Calculated properties

Task: estimate the optB88-vdW//rev-vdW-DF2 result for the surface reaction HI* + F* → HF* + I* on the W(110) surface (remark: the same calculation in rev-vdW-DF2 missed its lab check).
Answer: barrier height from the separately adsorbed reactants 0.09 eV

Q: What does HSE06 ΔSCF on r²SCAN+rVV10 geometries give for a surface Al atom (bonded to F and 2 O, and to F of the adsorbate; 1.0 Å below the adsorbate-free surface's top heavy atom) beside intact adsorbed WF6 on amorphous Al2O3 with 7.2 F per nm² (coverage 0.90 per nm²) (remark: its lab check passed, but had no case like this; one small patch, and a learned potential made the glass; the surface is metastable, as it has a lower form; a bond of the surface opens)?
A: The Al 2p3/2 relative binding energy (substrate line set to zero) is 0.12 eV.

Q: What does HSE06 on r²SCAN geometries give for an O atom (bonded to 1 In and 2 Zn at 1.92 to 2.02 Å) in amorphous phase of In-Ga-Zn-O with 1:1:2 cation stoichiometry (no defects, quench #5) (remark: such values missed their lab check; a learned potential made the glass)?
A: The ¹⁷O quadrupolar coupling constant C_Q is 4.22 MHz.

Q: What does r2SCAN give for an In atom (bonded to 6 O; 2.64 Å from the defect) at interstitial H (charge +1; as a hydroxyl; nearest metals Zn at 2.4 Å, Zn at 2.4 Å, In at 2.6 Å, Zn at 2.7 Å and In at 2.9 Å) in amorphous InGaZnO4 (cooled at 3 K/ps) (remark: not checked against measurements; a learned potential made the glass; without the cell's charged background, about 0.2 eV higher per unit of positive charge; with the core hole its sign may differ)?
A: The In 1s binding energy shift in the initial-state approximation, relative to the In mean in the pristine film is -0.41 eV and the initial-state contribution to the In 1s binding energy shift, referenced to the same atom with no defect present is 0.20 eV.

Task: estimate the r2SCAN result for a La atom occupying an Al lattice site in α-AlF$_3$ (remark: the spin is unsure).
Answer: unpaired electron count at charge +1 1 and unpaired electron count at charge 0 0.0

Q: What does HSE06 ΔSCF on r²SCAN geometries give for a Zn atom (with a share of the trapped electrons; neighbours O at 1.94, 2.06 and 2.33 Å; nearest metal Zn at 2.44 Å; 2.71 Å from the defect) at interstitial H (charge -1; as a hydroxyl; nearest metals Zn at 2.2 Å, Zn at 2.4 Å, Zn at 2.4 Å, In at 2.6 Å and Zn at 2.7 Å) in amorphous In-Zn-O with In:Zn = 1:3 (remark: not checked against measurements; a learned potential made the glass; it may ionize in a larger cell; metals trap two of the electrons, and in HSE06 such forms are almost never as stable as charge +1; includes a lasting rearrangement of the glass; without the cell's charged background, about 0.2 eV higher per unit of positive charge)?
A: The ΔE$_B$(Zn 2p) with respect to the pristine-film Zn average is 0.07 eV.

Q: What does DLPNO-CCSD(T)/CBS//B3LYP-D4 plus ωB97M-V/SMD solvation give for the aqueous cleavage of the Si-H bond of Si(OSiH3)3-H (a cluster model of silicon's native oxide) by F⁻ (3 additional explicit H₂O, etchant at 1 mol L⁻¹, associative reaction path) (remark: this method missed its lab check)?
A: The ΔG$_{RC}$ relative to isolated reactants (T = 25 °C) is 51.0 kJ mol⁻¹, the Gibbs free energy of the intermediate (adduct) relative to the separated reactants at 25 °C is 34.2 kJ mol⁻¹, the Gibbs energy of the second transition state relative to the separated reactants (Si-O forms, Si-H breaks and 2 H transfers, 25 °C) is 91.6 kJ/mol and the G(product complex) − G(separated reactants) at 25 °C is -53.2 kJ mol⁻¹.

Q: What does transition-state theory on optB88-vdW//r²SCAN+rVV10 give for the reaction Hf(NO3)4 → HfN4O12* (scission of its N-O bond) on clean Mo(110) (supercell area 1.12 nm², p$_{gas}$ = 10 Pa) (remark: r2SCAN+rVV10 missed its lab check on sticking probabilities; a lower, reacted state exists; an upper limit; no saddle was found)?
A: The base-10 logarithm of the reactive sticking coefficient, 250 °C is 0.0.

Task: estimate the PW6B95-D3(BJ)//ωB97X-D3(BJ) result for the reactant complex of the gas-phase abstraction Ru(C2H5)Cp(CO)2 + OH → Ru(CH3CH)Cp(CO)2 + H2O (doublet) (remark: not checked against measurements).
Answer: ΔH(298 K) relative to separated reactants -13.0 kJ mol⁻¹

Q: What does RPBE//PBE0-D3(BJ) give for the gas-phase reaction Ru(Me-amd)2(CO)2 → RuH(Me-amd)(CO)2 + CH3NC(CH3)NCH2 (Me-amd: N,N'-dimethylacetamidinate) (remark: not checked against measurements)?
A: The molar enthalpy of reaction at 298 K is 120.4 kJ mol⁻¹.

Task: estimate the a collision-limit estimate on CCSD(T)//PBE0-D3(BJ) result for the gas-phase reaction SiF3(SH) → SiF3 + SH (remark: not checked against measurements).
Answer: log10 of an upper bound on the high-pressure rate constant in s⁻¹ at 200 °C -26.8, log10 of an upper bound on the high-pressure rate constant in s⁻¹ at 300 °C -19.1 and log10 of an upper bound on the high-pressure rate constant in s⁻¹ at 400 °C -13.7

Q: What does RPBE//rev-vdW-DF2 give for the reaction cyclo[CCHCHCHCH]* → cyclo[CCCHCHCH]* + H* on Si-terminated C49-TiSi2(021) (axes a < c < b) (remark: not checked against measurements)?
A: The ΔE$_{rxn}$ (species adsorbed separately) is -0.39 eV.

Q: What does rev-vdW-DF2 give for cyclo[CH(SiCl)CHCHCHCH]* -> (Cp)* + SiCl* on Co/Si-terminated CoSi(100) (remark: not checked against measurements)?
A: The ΔE$_{rxn}$ (species adsorbed separately) is 0.26 eV.

Task: estimate the LAK on r²SCAN geometries result for an O atom (of a hydroxyl; neighbours Ga at 1.85 Å (which has 4 O), Zn at 2.03 Å (4 O), Zn at 2.47 Å (3 O); H at 0.977 Å; 0.98 Å from the defect) at interstitial H (charge -1; as a hydroxyl; nearest metals Ga at 2.5 Å, Ga at 2.5 Å, Zn at 2.5 Å, Zn at 2.6 Å and Zn at 2.8 Å) in amorphous Ga-Zn-O with Ga:Zn = 1:1 (remark: such values missed their lab check; a learned potential made the glass; metals trap two of the electrons, and in HSE06 such forms are almost never as stable as charge +1).
Answer: ¹⁷O quadrupolar coupling constant C_Q -6.97 MHz and EFG tensor asymmetry 0.74

Q: What does HSE06 on r²SCAN geometries give for an In atom (bonded to 5 O at 2.07 to 2.21 Å) in amorphous In-Ga-Zn oxide (In:Ga:Zn = 5:1:3) (defect-free, quenched sample 4) (remark: such values missed their lab check, which had only other elements; a learned potential made the glass)?
A: The C_Q (e²qQ/h) of ¹¹⁵In is 172 MHz.

Task: estimate the HSE06-D3//r²SCAN+rVV10 result for Zr(NMe2)4 adsorbed on fluorinated monoclinic HfO2(-111), with 18.3 F per nm² (undissociated, 0.76 molecules/nm²) (remark: not checked against measurements; the surface is metastable, as it has a lower form; a bond of the surface opens).
Answer: E$_{ads}$ (negative for stable adsorption) -2.76 eV